DFT results

N_O in amorphous In-Zn oxide (In:Zn = 5:1), mean across sites by DD-PBE0 (remark: a learned potential made the glass; not checked against measurements, and a related check on crystals missed; a single hole may be bound too weakly) => effective correlation energy U -0.10 eV
substitutional N on an O site near the amorphous HfO2/amorphous In3GaZn2O8 interface, at a depth of 2.6 Å in amorphous In3GaZn2O8 from interface 1, with 3 In and 1 Zn nearest neighbors by HSE06 (remark: one site in one model; includes a wider rearrangement of the stack; this method missed its lab check) => effective correlation energy U for defect charge q = +1 0.29 eV, effective correlation energy U for defect charge q = 0 -0.55 eV
interstitial H near the interface of pseudomorphic Ge on Si(001), depth 5.8 Å in Ge (interface 1), bonded to 2 Ge in charge state +1 and to 1 Ge in charge state -1 by HISS (remark: one site in one model; a charge may be bound only by the small cell; the same calculation in HSE06 missed its lab check) => effective correlation energy U for defect charge q = 0 -0.46 eV
N on O's site near the interface of Al2O3 on GaN(0001), 0.8 Å into the amorphous Al2O3 from interface 1, the Ga face, (0001), of GaN against Al2O3, at a site bonded to 2 Al + 1 Ga by HISS (remark: one site in one model; the same calculation in HSE06 missed its lab check) => effective correlation energy U for defect charge q = 0 0.74 eV